DFT results

Calculations on Sc2InGaAl2N6 [Amm2] with HSE03 (remark: doubtful: it includes the strain energy of another functional's geometry) yield an energy of mixing from ScInAlN3 and ScGaAlN3 in the I4mm structure of 16.18 meV/atom.